{"formula": "Ca4FeCo(CN)4", "sg": "C2/m, No. 12", "xc": "r2SCAN meta-GGA", "site magnetic moment (max.) [μB]": 2.04, "saturation magnetic polarisation Js [T]": 0.17, "modulus of the electron spin polarization P(EF) [%]": 83, "min(E_non-FM) − EFM [meV per magnetic atom]": 11.9}
{"formula": "Cs2P4O11", "sg": "C2", "xc": "r2SCAN meta-GGA", "D_calc [g/cm3]": 2.91, "formation energy ΔEcp relative to the most competing phases [meV per atom]": 18, "E_coh [eV per atom]": 5.02}